We ran SevenNet-0 (machine-learned potential) on CoCu (space group P-6m2) and found that its B_0 is 143 GPa. When cubic perovskite O3PbZr is calculated with revTPSS, the B_0 is 167 GPa. Experiment gives O3PbZr (orthorhombic perovskite, Pbam) a bulk modulus of 154 GPa. We ran PET-MAD-S 1.6+D3(BJ) (machine-learned potential) on HgMgSeTe (space group R3m) and found that its B_0 is 43 GPa. When zinc blende CZr (space group F-43m) is calculated with PET-MAD-S 1.6 (machine-learned potential), the B_0 is 152 GPa. Experiment gives CZr (cubic, Fm-3m) a bulk modulus of 223 GPa (293 K, polycrystal average from single-crystal data).